Calculated properties

Within PBEsol ΔSCF on r2SCAN+rVV10 geometries, a surface W atom (bonded to 10 W, and to C and Al of the adsorbate; 0.1 Å above the adsorbate-free surface's top heavy atom) beside reacted AlMe2Cl (split into C2H6Al (on W) and Cl (on W)) on clean W(110) (coverage 0.88 per nm²) (remark: its lab check passed, but had no case like this; other products may be lower) is found to have a binding energy of the W 4f7/2 photoemission line (zero at the Fermi level, calibrated using one measured line) of 31.27 eV and a binding energy offset of the tungsten 4f7/2 photoemission peak from the substrate's own peak of -0.12 eV.